Calculated properties

## Mg3CdS4 in P-43m, (110) surface
DFT-r2SCAN results
surface energy: 0.63 J/m²

## Os2IrP6(102) in Pnnm
DFT-r2SCAN results
surface energy: 1.40 J/m²

## Zn2PtO4(010) in Cm
r2SCAN+rVV10 results
surface energy: 2.09 J/m²

## HfZr2WC4(10-10) in P6_3/mmc
DFT-r2SCAN results
surface energy: 2.49 J/m²

## La4Pd3Cu in Pmm2, (110) surface
DFT-r2SCAN results
surface energy: 0.88 J/m²

## WO3(10-10) in P6_3
DFT-r2SCAN results
surface energy: 0.61 J/m²

## MnPtB in Cmcm, (150) surface
DFT-r2SCAN results
surface energy: 1.82 J/m²

## LaGd(10-13) in P6_3/mmc
DFT-r2SCAN results
surface energy: 0.88 J/m²

## Ba3CaMg2Sn3(001) in P4/nmm
DFT-r2SCAN results
surface energy: 0.31 J/m²

## Pt4CuAg3(10-1) in P2/m
r2SCAN+rVV10 results
surface energy: 1.77 J/m²

## Zr3Mo2Ga3B(10-10) in P6_3/mcm
DFT-PBEsol results
surface energy: 1.97 J/m²

## ZrPb2(101) in I4/mcm
DFT-r2SCAN results
surface energy: 0.80 J/m²

## Cs2Au(11-21) in P6_3/mmc
r2SCAN+rVV10 results
surface energy: 0.06 J/m²

## AuGa31As8P24(13-41) in R3m
DFT-r2SCAN results
surface energy: 1.08 J/m²

## Mg4Sc5In3S16 in P2, (001) surface
r2SCAN+rVV10 results
surface energy: 0.70 J/m²

## Zr2Mn2FeAl(001) in Cmcm
DFT-r2SCAN results
surface energy: 1.84 J/m²

## SbI in C2/m, (20-3) surface
r2SCAN+rVV10 results
surface energy: 0.18 J/m²

## Sc3GeN2(20-21) in P6_3/mmc
DFT-r2SCAN results
surface energy: 1.53 J/m²

## Al3Si(110) in Pm-3m
DFT-r2SCAN results
surface energy: 0.77 J/m²

## AuScW2N4(01-12) in R-3m
DFT-r2SCAN results
surface energy: 2.00 J/m²

## Cu3Ta4O12(10-11) in R3c
DFT-r2SCAN results
surface energy: 1.01 J/m²

## Tl2Ag5In5(SO4)12(110) in P2/m
DFT-r2SCAN results
surface energy: 1.19 J/m²

## SrMgCdP2(13-1) in Cm
DFT-PBEsol results
surface energy: 0.57 J/m²

## AgSbO3(001) in C2/m
DFT-r2SCAN results
surface energy: 0.04 J/m²

## V5Si16(001) in C2
DFT-r2SCAN results
surface energy: 0.36 J/m²

## WAs2(10-1) in C2/m
DFT-r2SCAN results
surface energy: 0.88 J/m²

## Sr3MoO6(11-20) in R-3
DFT-r2SCAN results
surface energy: 0.81 J/m²

## Fe2O(NO3)4(20-1) in C2
r2SCAN+U+rVV10 results
surface energy: 0.11 J/m²

## yellow InCl(100)
r2SCAN+rVV10 results
remark: perhaps lowered by a distortion
surface energy: 0.24 J/m²

## LiMg4RhF12(211) in I4_1md
DFT-r2SCAN results
remark: may be polar
surface energy: 0.83 J/m²

## W2O7(112) in I-4
DFT-r2SCAN results
remark: may be polar
surface energy: 0.80 J/m²

## CdZnS2 in I-42d, (100) surface
r2SCAN+rVV10 results
surface energy: 0.82 J/m²